Calculated properties

Within r2SCAN+rVV10 with HSE06 band edges, palladium in an interstitial position in BiSbTe3 in P2/m, No. 10 (an ordered alloy) (remark: a lower state may be missing; a further charge may be stable; this method missed its lab check) is found to have an only stable charge state of 0.00 e.
Within RPBE on r2SCAN geometries, lithium in an interstitial position in molybdenum phosphide in P-6m2, No. 187 (remark: not checked against measurements) is found to have a solution energy of Li relative to bulk Li of 1.88 eV.
Within LAK on r2SCAN geometries, an O atom (bonded to 2 Ga and 1 Zn; 3.59 Å from the defect) at an O vacancy with one H 2.5 Å away (charge -1; as H on metal; the missing O was bonded to 1 In and 2 Zn; the metals nearest to the vacant site are Zn at 1.2 Å, In at 1.9 Å, Zn at 2.8 Å, Ga at 3.1 Å and Ga at 3.4 Å) in InGaZnO4 in a low-density amorphous state at 5.24 g/cm³ (remark: such values missed their lab check; a learned potential made the glass; metals trap two of the electrons, and in HSE06 such forms are almost never as stable as charge +1) is found to have a ¹⁷O NMR quadrupolar coupling parameter C_Q of 4.89 MHz.
one Xe atom on free-standing monolayer h-BN with a 13-atom hole (the three rings about one B) whose 9 rim atoms each carry one H was studied in RPBE-D3(0) on r2SCAN+rVV10 geometries (remark: r2SCAN+rVV10 missed its lab check on the few such cases measured), where its E(physisorbed system) − E(clean surface) − E(free adsorbate) equals -0.202 eV.
Within PBEsol ΔSCF on r2SCAN+rVV10 geometries, a Ta atom (in Cl4Ta; bonded to 4 Cl, and to 2 N of the surface) of reacted TaCl5 (split into Cl4Ta (on Al and N) and Cl (on Al)) on clean AlN(10-10) (coverage 1.08 per nm²) (remark: not checked against measurements; other products may be lower; less sure for a transition metal in a compound) is found to have a XPS chemical shift of Ta 4f7/2 vs. Ta bonded to 5 Cl in TaCl5(g) of -2.91 eV.
IrF6(g) + 1/2 Si3H8(g) → IrSi(s) + 1/2 SiF4(g) + 4 HF(g) was studied in CCSD(T) with measured sublimation enthalpies and rev-vdW-DF2's formation energy of the solid, where its ΔH_r at 298 K equals -12.38 eV.
An O atom (neighbours Ga at 1.86 Å (which has 4 O), Ga at 1.89 Å (4 O), In at 2.17 Å (7 O); 3.36 Å from the defect) at an O vacancy (charge +2; the missing O was bonded to 1 Ga and 2 Zn; nearest metals Zn at 2.3 Å, Zn at 2.4 Å, Zn at 2.9 Å, Ga at 3.0 Å and Ga at 3.1 Å) in non-crystalline In–Ga–Zn oxide with [In]:[Ga]:[Zn] = 1:3:6 (1 eV broadening, energy scale calibrated to ZnO's measured peak) was studied in r2SCAN with a full core hole (remark: such values missed their lab check; a learned potential made the glass; includes a lasting rearrangement of the glass), where its E_onset (O K-edge, σ = 0.25 Mb) equals 532.74 eV, its center of gravity of the O K-edge absorption from 528 to 548 eV equals 538.46 eV, its O K-edge XANES peak energy (peak 1 of 3) equals 534.6 eV, its hν at the 2nd of 3 O K-edge absorption maxima equals 538.5 eV and its hν at O K-edge XAS peak 3 of 3 equals 545.9 eV.
Arsenic incorporated on the selenium sublattice in zinc-blende ZnSe in F-43m, No. 216 (charge -1, no free-carrier scattering, 1e20 defects/cm³) was studied in PBEsol (partly with r2SCAN force constants) + T-matrix and Boltzmann transport (remark: the same calculation in r2SCAN missed its lab check on dopants that give free carriers; the defect's scattering is probably a little low; the change in the bonds probably reaches beyond the atoms calculated), where its 200 K lattice thermal conductivity equals 27.6 W/m-K, its 400 K lattice thermal conductivity equals 12.4 W/m-K and its 600 K lattice thermal conductivity equals 7.57 W/m-K.
The removal of one surface atom as H2O(g) on HCl-covered hexagonal La2O3(0001) (7.5 HCl per nm², starting from the bare surface) (1.20 nm² cell) was studied in HSE06//r2SCAN+rVV10 (remark: not checked against measurements; a rebuilt layer, which a real surface needn't reach; an upper bound), where its removal energy at the easiest site found, with any ligands taken from the surface equals 1.60 eV.
A Zn atom (bonded to 4 O; 3.34 Å from the defect) at an O vacancy holding two H (charge 0; as two H on metals; the missing O was bonded to 4 In; nearest metals In at 2.1 Å, In at 2.3 Å, In at 2.4 Å, In at 2.8 Å and Zn at 3.7 Å) in amorphous indium zinc oxide with an atomic In:Zn ratio of 2:1 was studied in LAK on r2SCAN geometries (remark: such values missed their lab check; a learned potential made the glass), where its zinc-67 quadrupolar coupling C_Q equals -22.6 MHz.
MoOCl4(a) → MoOCl3(a) + Cl(a) on Si-terminated t-MoSi2(112) predosed to a coverage of 5.6 I atoms/nm² (1.24 nm² cell) was studied in harmonic transition-state theory on RPBE//rev-vdW-DF2 (remark: the surface itself rearranges; the layer rearranges into a higher form than its reference, and a lower one may exist; the search may have missed a lower arrangement of the layer; may be too fast, as any rise to the separated fragments isn't counted; the reactant is unbound in this method, so this means little), where its base-10 logarithm of the forward reaction rate constant in s⁻¹ at 200 °C equals 12.0, its base-10 logarithm of the forward reaction rate constant in s⁻¹ at 300 °C equals 12.2 and its base-10 logarithm of the forward reaction rate constant in s⁻¹ at 400 °C equals 12.3.
A tantalum–yttrium defect pair (Ta_Hf–Y_Hf) in hafnium oxide in Pca2_1, No. 29 (charge -1, spin 1/2, about C1 symmetry, nucleus: O with 3 Hf at 2.13 to 2.25 Å and 1 Ta at 2.14 Å, 2.14 Å from the atom with the most spin) was studied in hybrid DFT (HSE06) (remark: the electron may be partly the host's own), where its ¹⁷O isotropic hyperfine coupling constant equals 1.31 MHz, its anisotropic ¹⁷O hyperfine coupling constant b (A∥ = a + 2b) equals -3.52 MHz, its net unpaired spin inside the atomic Voronoi polyhedron equals 0.040 electrons and its l = 1 component of the spin population in the atom's PAW sphere equals 0.007 electrons.
Mn_2 adsorbed on TMS-functionalized α-cristobalite SiO2(101) (2.4 O-TMS and 2.4 OH groups per nm²) (lowest form found, unreacted with the surface) was studied in DFT (PBEsol) (remark: the same calculation in r2SCAN+rVV10 missed its lab check; may include a change of the surface itself; an atom lies within the surface; rests on an intact structure that is metastable against reacting with the surface), where its per-atom atomisation energy of the adsorbed cluster into gas-phase atoms, leaving the clean slab equals 0.74 eV.
barium-doped Hf0.25Zr0.75O2, monoclinic P21/c polymorph, 3.12% cation-site substitution, 1.56% of O sites vacant as compensation (stress-free, one quasi-random Zr24Hf7BaO63 cell) was studied in r2SCAN+rVV10, where its monoclinic cell angle equals 98.9 deg and its average volume per cation equals 35.06 Å^3.
Within hybrid DFT (HSE06), fluorine in an interstitial position in Al2SbAs in P-4m2, No. 115 (an ordered alloy) is found to have a closest fluorine–aluminum distance, charge state +1 of 1.75 Å, a closest fluorine–aluminum distance, charge state 0 of 1.97 Å and a closest fluorine–aluminum distance, charge state -1 of 1.94 Å.
Within PBEsol on r2SCAN geometries, tin in an interstitial position in Ta2AlC in P6_3/mmc, No. 194 (remark: not checked against measurements; it pushes an atom of Al off its site) is found to have a solution energy of Sn relative to bulk Sn of 2.61 eV.
An aluminum–nitrogen defect pair (Al_Zr–N_O) in HZO in Pc, No. 7 (polar orthorhombic phase, Hf and Zr in alternate (001) planes, charge -1, spin 1/2, on the O site with 1 Hf and 2 Zr at a mean 2.11 Å, about C1 symmetry, nucleus: N with 1 Al at 1.97 Å, 1 Hf at 2.22 Å and 1 Zr at 2.25 Å, part of the defect and with the most spin) was studied in PBEsol on HSE06 geometries, where its a_iso(¹⁴N) equals 18.2 MHz, its dipolar hyperfine coupling T of ¹⁴N (A∥ = A_iso + 2T) equals 34.8 MHz, its e²Qq/h (¹⁴N) equals 5.37 MHz and its net unpaired spin inside the atomic Voronoi polyhedron equals 0.802 electrons.
Within DFT (r2SCAN), a Zn atom (bonded to 4 O and 1 H; to 5 O without the defect; 1.92 Å from the defect) at an O vacancy holding one H (charge +1; as H on metal; the missing O was bonded to 3 In and 1 Zn; nearest metals In at 2.0 Å, Zn at 2.0 Å, In at 2.3 Å, In at 2.4 Å and Ga at 3.2 Å) in amorphous In-Ga-Zn oxide (In:Ga:Zn = 2:1:1) (remark: such values missed their lab check; a learned potential made the glass) is found to have a zinc-67 quadrupolar coupling C_Q of 34.7 MHz and a quadrupolar asymmetry parameter η_Q of 0.02.
Within r2SCAN on PBEsol geometries, amorphous-phase Ti45Si30O25 (melt-quenched) (remark: a learned potential made the glass) is found to have an approximate Ti share of the PDOS at E_F of 91 %, an approximate Si share of the PDOS at E_F of 5 % and an approximate O share of the PDOS at E_F of 4 %.
In2O3 (Ia-3) doped with bismuth to 9.5×10²⁰ cm⁻³ (3.12% of the indium sites) (periodic array of neutral dopants, site beside 6 O, at the undoped r2SCAN lattice, site symmetry -3, no spin-orbit coupling) was studied in DFT (r2SCAN) (remark: not checked against measurements; another form is close in energy, and other methods may prefer it), where its conduction band velocity renormalization v/v_undoped at the nominal Fermi level for one electron per dopant (corrected for Brillouin-zone folding) equals 0.95, its spectral weight of the unfolded conduction band at the level corresponding to one electron per dopant equals 82 %, its Bi character of the conduction band at the Fermi level corresponding to one electron per dopant equals 2.2 % and its conduction-band character from the original atom on the dopant site before substitution, at the one-electron-per-dopant Fermi level equals 1.8 %.
Within DFT (r2SCAN), a Ga atom (bonded to 5 O; 3.63 Å from the defect) at interstitial H (charge -1; as a hydroxyl; nearest metals Ga at 2.3 Å, Zn at 2.5 Å, Zn at 3.0 Å, In at 3.2 Å and Zn at 3.4 Å) in non-crystalline In–Ga–Zn oxide with [In]:[Ga]:[Zn] = 1:3:2 (remark: not checked against measurements; a learned potential made the glass; metals trap two of the electrons, and in HSE06 such forms are almost never as stable as charge +1; without the cell's charged background, about 0.2 eV higher per unit of positive charge; with the core hole its sign may differ) is found to have an initial-state chemical shift of the Ga 1s binding energy from its mean in the defect-free film of 0.01 eV and a Ga 1s binding energy shift in the initial-state approximation, relative to the same atom without the defect of -0.10 eV.
Within TASK on r2SCAN geometries, AlSb (F-43m) at a substitutional Se doping level of 2.7×10²⁰ cm⁻³ (Sb-site dopant fraction x = 1.56%) (periodic array of neutral dopants, at the undoped r2SCAN+rVV10 lattice, no spin-orbit coupling) (remark: not checked against measurements; its carriers are neither clearly free nor bound) is found to have an energy separation of the L valley from the lowest conduction band minimum in the undoped crystal of 0.373 eV and a CBM-referenced Gamma-valley energy of the dopant-free host of 0.956 eV.
Within DFT (r2SCAN), an In atom (bonded to 5 O; 3.82 Å from the defect) at an O vacancy holding one H (charge +1; as H on metal; the missing O was bonded to 2 In and 1 Ga; nearest metals In at 1.8 Å, In at 2.2 Å, Ga at 2.8 Å, In at 3.2 Å and In at 3.6 Å) in non-crystalline In–Ga–Zn oxide with [In]:[Ga]:[Zn] = 10:1:1 (remark: such values missed their lab check, which had only other elements; a learned potential made the glass) is found to have a ¹¹⁵In quadrupolar coupling constant C_Q of -196 MHz and a quadrupolar asymmetry parameter η_Q of 0.81.
Within DFT (r2SCAN), vanadium in Im-3m, No. 229 (in tension along [100], other stresses relaxed) is found to have a true stress at 1% elongation of 1.64 GPa, a true stress at 2.5% elongation of 4.03 GPa and a true stress at 5% elongation of 7.77 GPa.